{"compound": "N-doped bcc W Σ75 (3 4̄ 0)/(2 1̄1 10) 52.2° asymmetric GB", "system": "lowest arrangement found, 2.66 solute atoms per nm²", "method": "DFT-r2SCAN", "remark": "not checked against measurements", "E_seg relative to the most stable site in bulk W, averaged per solute atom (negative if bound) [eV]": -2.84}
{"compound": "a-InGaZnO (In:Ga:Zn = 1:1:4)", "system": "O atom (neighbours Ga at 1.88 Å (which has 3 O), Zn at 1.95 Å (4 O), Zn at 2.01 Å (4 O), In at 2.39 Å (5 O); 2.67 Å from the defect) at an O vacancy holding one H (charge -1; as H on metal; the missing O was bonded to 1 In, 1 Ga and 1 Zn; nearest metals Ga at 2.0 Å, In at 2.1 Å, Zn at 2.4 Å, In at 3.2 Å and Zn at 3.5 Å)", "method": "HSE06 on r2SCAN geometries", "remark": "such values missed their lab check; a learned potential made the glass; it may ionize in a larger cell; metals trap two of the electrons, and in HSE06 such forms are almost never as stable as charge +1", "NQCC C_Q for ¹⁷O [MHz]": -2.28, "η (EFG)": 0.14}
{"compound": "the reaction SiHN(CH3)2* → SiN(CH3)2* + H* on Co/Si-terminated CoSi(100)", "method": "rev-vdW-DF2", "remark": "this method missed its lab check", "activation barrier relative to the adsorbed reactant [eV]": 0.36}
{"compound": "LiAl₃", "space_group": "Pm3̄m", "system": "Li self-interstitial", "method": "RPBE + defect scattering theory", "remark": "not checked against measurements; a host atom left its site as it relaxed", "residual resistivity per atomic percent in the dilute limit [μΩ cm per at.%]": 2.20}
{"compound": "Si–N bond-breaking reaction between NH₃ and Si(NH₂)₂(OH)-NHSiH₃ (silicon nitride in the cluster approximation) under aqueous conditions", "system": "3 added explicit waters, c(etchant) = 1 mol/L, along the associative path", "method": "ωB97M-V/SMD//B3LYP-D4", "remark": "this method missed its lab check", "electronic energy of the adduct (third intermediate) referenced to the infinitely separated reactants [kJ/mol]": 0.3, "ΔE_elec of TS4 (Si–N cleavage) vs. separated reactants [kJ/mol]": 9.1, "ΔE_elec of the product complex vs. separated reactants [kJ/mol]": -52.6}
{"compound": "loss of one H atom from adsorbed BH₃ to the Mo(110) surface, leaving BH₂* and H*, at an oxygen precoverage of 8.0 atoms per nm²", "system": "slab cell with a surface area of 1.12 nm²", "method": "harmonic transition-state theory on optB88-vdW//rev-vdW-DF2", "remark": "the same calculation in rev-vdW-DF2 missed its lab check on clean surfaces' barriers; the layer rearranges into a higher form than its reference, and a lower one may exist", "base-10 logarithm of the forward reaction rate constant in s⁻¹ at 200 °C": 10.8, "base-10 logarithm of the forward reaction rate constant in s⁻¹ at 300 °C": 11.3, "base-10 logarithm of the forward reaction rate constant in s⁻¹ at 400 °C": 11.6}
{"compound": "OH/H-terminated Ge(100)-(2×1) (one of each per dimer, all OH on the same side of the dimer row)", "system": "band of the torsion of CH3 bonded to N (mixed with the skeletal bend at Hf bonded to three N and O; 2 modes per cell) at the reacting site after the step O-H* + Hf(NMe2)4 → O-Hf(NMe2)3* + HNMe2, 1.3 nm² per periodic cell", "method": "DFT-PBEsol", "remark": "the product may have lower forms", "intensity-weighted ⟨ν̃_harm⟩ [1/cm]": 273}
{"compound": "the reaction Rh(acac)(CO)* → Rh(acac)* + CO* on Rh(111)", "system": "acac: acetylacetonate", "method": "RPBE//rev-vdW-DF2", "remark": "this method puts whole depositions too far uphill", "ΔE_r (each adsorbed species calculated separately) [eV]": 0.32}
{"compound": "H atom loss from gas-phase GaHBr₂⁻ to give GaBr₂⁻", "method": "ωB97M-V//ωB97X-D3(BJ)", "remark": "not checked against measurements", "dissociation energy at 0 K [eV]": 1.41}
{"compound": "gas-phase reaction Al(N(CH3)2)2(EtCp) → Al(cyclo[C(CHCH3)CHCHCHCH])(N(CH3)2) + HN(CH3)2", "method": "ωB97M(2)//PBE0-D3(BJ)", "remark": "not checked against measurements", "reaction enthalpy at 298 K [kJ/mol]": 232.4}
{"compound": "wurtzite AlN", "space_group": "P63mc", "system": "Re on Al's site, neutral, 1e20 defects/cm³, averaged over directions", "method": "r2SCAN + T-matrix and Boltzmann transport", "remark": "this method missed its lab check", "relative decrease in lattice thermal conductivity κ_L at 300 K [%]": 71, "excess thermal resistivity at 300 K [m K/kW]": 7.1}
{"compound": "gas-phase dissociation ZnMe(CF3)⁻ → Zn(CF3) + CH3⁻", "method": "ωB97M-V//ωB97X-D3(BJ)", "remark": "not checked against measurements", "dissociation energy at 0 K [eV]": 3.29}
{"compound": "a 5-layer stack of WSe2 in AbA CaC BcB AbA BaB stacking", "system": "sites lettered from the bottom, anions in capitals", "method": "r2SCAN+rVV10", "remark": "not checked against measurements", "E_C − E_vac,top at 0.53 of the Γ→K path [eV]": -3.788, "fraction of the CBM state localized on layer 1 from the bottom [%]": 2, "fraction of the CBM state localized on layer 2 from the bottom [%]": 8, "fraction of the CBM state localized on layer 3 from the bottom [%]": 24, "fraction of the CBM state localized on layer 4 from the bottom [%]": 43, "fraction of the CBM state localized on layer 5 from the bottom [%]": 23}
{"compound": "Hf₀.₅Zr₀.₅O₂ in the polar orthorhombic Pca2_1 phase", "system": "(111) layer strained biaxially by -2%, random alloy modelled by a single Hf₁₆Zr₁₆O₆₄ SQS, no domain walls, long axis as 1 and polarization direction as 3, fluorite taken as the nonpolar reference", "method": "DFT (LDA)", "remark": "not checked against measurements", "piezoelectric tensor component e33 [C/m2]": -2.11, "piezoelectric tensor component e31 [C/m2]": -0.99, "piezoelectric tensor component e32 [C/m2]": -1.66, "piezoelectric tensor component e15 [C/m2]": -0.11, "piezoelectric tensor component e24 [C/m2]": 0.78}
{"compound": "corundum (Al₂O₃)", "system": "C at an interstitial site, using elemental reference phases for the atomic chemical potentials", "method": "r2SCAN with HSE06 band edges", "remark": "a lower state may be missing; not checked against measurements", "formation energy (E_F = E_g/2) [eV]": 8.24, "stable charge state q at midgap E_F [e]": 2}
{"compound": "4H-SiC", "system": "Cl dopant on a C site, charge-state-specific ground-state geometry", "method": "DFT-HSE06", "remark": "not checked against measurements", "shift of the defect formation energy on -1.5% hydrostatic volume change, q = +3, Fermi level pinned at the valence band maximum [meV]": 218, "shift of the defect formation energy on +1.5% hydrostatic volume change, q = +3, Fermi level pinned at the valence band maximum [meV]": -218, "strain-induced shift in formation energy under -2% in-plane biaxial strain on (001), q = +3, E_F = E_VBM [meV]": 805, "strain-induced shift in formation energy under +2% in-plane biaxial strain on (001), q = +3, E_F = E_VBM [meV]": -290, "formation enthalpy change of the defect in charge state +3 with uniaxial loading along [100] to -1% strain, preferred orientation, Fermi energy at the valence-band edge [meV]": 312, "formation enthalpy change of the defect in charge state +3 with uniaxial loading along [100] to +1% strain, preferred orientation, Fermi energy at the valence-band edge [meV]": -6}
{"compound": "clean Cu(111)", "system": "surface Cu atom (bonded to 9 Cu, and to S of the adsorbate; level with the adsorbate-free surface's top heavy atom; one of 2 alike) beside reacted SOCl2 (split into OS (on Cu) and 2 × Cl (on Cu)), adsorbed at a surface density of 1.14 × 10¹⁴ per cm²", "method": "r2SCAN ΔSCF on r2SCAN+rVV10 geometries", "remark": "other products may be lower", "binding energy E_b of the copper 2p3/2 level with respect to the Fermi energy after calibration to one experimental line [eV]": 932.85, "ΔBE(Cu 2p3/2) vs. the substrate peak [eV]": 0.04, "initial-state component of the Cu 2p3/2 binding energy shift with respect to the substrate line [eV]": 0.11, "screening component of the substrate-referenced copper 2p3/2 binding-energy shift [eV]": -0.07}
{"compound": "aqueous [Ce(SO4)(OH)(H2O)6]", "system": "dodecahedral, doublet, ligand bound by 1 sulfuryl O; ligand, in any protonation state: sulfate", "method": "B3LYP-D4/C-PCM with 12 explicit outer waters", "mean bond length from Ce to the ligand's sulfuryl O [Å]": 2.472, "mean Ce–O(hydroxo) distance [Å]": 2.424, "average Ce–OH₂ bond length [Å]": 2.615, "number of H-bonds donated to outer-shell waters": 9, "number of hydrogen bonds accepted from outer-sphere water molecules": 10}
{"compound": "CuAl2", "space_group": "I4/mcm", "system": "jump of one host Al atom into a neighboring Al vacancy, 2.85 Å jump with fractional vector 0.18, 0.18, -0.5", "method": "PBEsol + a wind-force scattering model", "remark": "the same calculation in r2SCAN missed its lab check", "wind effective charge–resistivity product K for current along the hop direction (negative if the atom is pushed with the electrons) [μΩ cm]": -97}
{"compound": "otherwise clean Si(001)-2×1, with its top layer of Ge", "system": "reaction GeH2* → Ge* + H2(g) (elimination from an adsorbed fragment; the group's H leaves with one of its own H atoms) bridging neighbouring atoms of two dimers in one row (Ge and Ge), 2.36 nm² cell", "method": "r2SCAN+rVV10", "remark": "not checked against measurements; other bonds change too; the surface rearranged as it relaxed", "ΔE_rxn (separated products) [eV]": 0.24, "surface reaction energy excluding product desorption [eV]": 0.23, "ΔE_des of the gaseous product [eV]": 0.02}
{"compound": "Si(111), with one H on each top Si atom", "system": "etch step (*Si)3SiH + H2O(g) + H2O(g) → (*Si)2SiH(OH) + *SiH + H2O(g) (H2O breaking the Si-Si back bond, with a second H2O as the proton's relay), 1.15 nm² cell", "method": "transition-state theory on r2SCAN+rVV10", "remark": "this method missed its lab check on barriers", "base-10 logarithm of the forward rate constant in s⁻¹ at 25 °C, with the adsorbed state as the initial state": -25.5, "base-10 logarithm of the forward rate constant in s⁻¹ at 250 °C, with the adsorbed state as the initial state": -10.5, "base-10 logarithm of the forward rate constant in s⁻¹ at 600 °C, with the adsorbed state as the initial state": -2.6}
{"compound": "amorphous SiO₂ surface with an OH density of 4.1 nm⁻²", "system": "reaction O-H* + Ru(tmm)(CO)3 → O-Ru(CO)3(tmm·H)* (Ru(tmm)(CO)3 = tricarbonyl(trimethylenemethane)ruthenium) at a full inhibitor layer of pivalic acid (bound by tBuCOOH + OH* → C5H9O2* + H2O; 2.8 per nm²), supercell area 1.45 nm², p_gas = 10 Pa", "method": "transition-state theory on rev-vdW-DF2//r2SCAN+rVV10", "remark": "not checked against measurements; one patch of a glass that a learned potential made; the product can fall back, so it assumes a further step that takes 1 s; the slab has a lower form; with estimated vibrations", "log10 of net reaction events per site per second at 150 °C, disregarding competing reactions": -23.3, "log10 of net reaction events per site per second at 250 °C, disregarding competing reactions": -21.5, "log10 of net reaction events per site per second at 350 °C, disregarding competing reactions": -20.3}
{"compound": "monoclinic HfO₂", "space_group": "P2₁/c", "system": "Re dopant on a Hf site, M_tot = 1 μ_B at q = +2, M_tot = 2 μ_B at q = +1", "method": "DD-r2SCAN", "mass-weighted atomic displacement between the relaxed +2 and +1 charge states [amu^½ Å]": 2.10, "maximum atomic displacement between charge states +2 and +1 [Å]": 0.10}
{"compound": "reaction [GeCl₅(H₂O)]⁻ + Cl⁻ ⇌ [GeCl₆]²⁻ + H₂O in aqueous solution", "method": "PBE0-D3(BJ)/SMD//B3LYP-D4 with no outer waters", "remark": "the same calculation in ωB97M-V/SMD missed its lab check; the method's mean absolute error on like measurements is 8.8 log units", "decadic logarithm of the complexation constant at 25 °C": 2.7}